Computed values

Q: What does optB88-vdW//r2SCAN+rVV10 give for the reaction O-H* + AsH3 → O-AsH2* + H2 on methylated amorphous SiO2 as a model for SiOCH, with 2.8 Si–CH3 nm⁻² and 1.4 OH nm⁻² (1.45 nm² supercell) (remark: r2SCAN+rVV10 missed its lab check on barriers; one patch of a glass that a learned potential made; the slab may have a lower form)?
A: The activation energy Ea referenced to the adsorbed state is 2.56 eV and the transition-state energy relative to the separated reactants is 2.10 eV.